Simulation summary

## first intermediate in the aqueous cleavage of the Si-Si bond of SiH(OH)-SiH2 in the ring SiH(OH)(SiH2)4 (a cluster model of amorphous silicon) by F⁻, 3 further explicit waters, etchant at 1 mol/L, associative path; at this point: adduct
B3LYP-D4/C-PCM results
distance between the central Si and the leaving Si: 2.356 angstrom
new Si–F bond length: 1.932 angstrom
∠(new bond, bond to LG): 83 deg

## transition state in the aqueous cleavage of the Si-Si bond of SiH2(SiH3)-SiH3 (a cluster model of silicon) by HCl, 3 further explicit waters, etchant at 1 mol/L, its parts already together, direct path with no adduct; at this point: Si-Cl forms, Si-Si breaks and H transfer
B3LYP-D4/C-PCM results
distance between the central Si and the leaving Si: 3.256 angstrom
abs(ν<sub>imag</sub>): 235 cm-1
length of the forming Si–Cl bond: 2.156 angstrom
angle between the forming bond and the leaving-group bond: 165 deg

## second transition state in the aqueous cleavage of the Si-Si bond of SiH2-Si on an edge of a ten-atom cage cut from silicon and capped with H, as on a (100) face (a cluster model of silicon) by F⁻, 3 further explicit waters, etchant at 1 mol/L, direct path with no adduct; at this point: Si-O forms and H transfer
B3LYP-D4/C-PCM results
distance between the central Si and the leaving Si: 4.289 angstrom
abs(ν<sub>imag</sub>): 887 cm-1
length of the forming Si–O bond: 1.977 angstrom
angle between the forming bond and the leaving-group bond: 41 deg

## second transition state in the aqueous cleavage of the Si-Si bond of SiH(GeH3)(SiH3)-SiH3 (a cluster model of SiGe) by HF2⁻, 3 further explicit waters, etchant at 1 mol/L, associative path; at this point: Si-Si breaks and 2 H transfers
B3LYP-D4/C-PCM results
distance between the central Si and the leaving Si: 3.435 angstrom
abs(ν<sub>imag</sub>): 1123 cm-1

## first intermediate in the aqueous cleavage of the Si-Si bond of SiF-Si at a corner of a ten-atom cage cut from silicon and capped with H, as on a (111) face (a cluster model of silicon) by F⁻, 3 further explicit waters, etchant at 1 mol/L, associative path; at this point: adduct
B3LYP-D4/C-PCM results
distance between the central Si and the leaving Si: 2.357 angstrom

## the third transition state in the aqueous cleavage of the Si-Si bond of Si(SiH3)F2-SiH3 (a cluster model of silicon) by F⁻, 3 further explicit waters, etchant at 1 mol/L, associative path; at this point: Si-O forms and H transfer
B3LYP-D4/C-PCM results
distance between the central Si and the leaving Si: 4.568 angstrom
abs(ν<sub>imag</sub>): 119 cm-1
length of the forming Si–O bond: 2.236 angstrom
angle between the forming bond and the leaving-group bond: 42 deg

## first intermediate in the aqueous cleavage of the Si-Si bond of SiH2(OH)-Si(SiH3)2GeH3 (a cluster model of SiGe) by HF2⁻, 3 further explicit waters, etchant at 1 mol/L, associative path; at this point: adduct
B3LYP-D4/C-PCM results
distance between the central Si and the leaving Si: 2.359 angstrom

## first transition state in the aqueous cleavage of the Si-Si bond of SiHF-Si on an edge of a ten-atom cage cut from silicon and capped with H, as on a (100) face (a cluster model of silicon) by OH⁻, 3 further explicit waters, etchant at 1 mol/L, associative path; at this point: Si-O forms and 2 H transfers
B3LYP-D4/C-PCM results
distance between the central Si and the leaving Si: 2.346 angstrom
abs(ν<sub>imag</sub>): 898 cm-1
length of the forming Si–O bond: 2.667 angstrom
angle between the forming bond and the leaving-group bond: 84 deg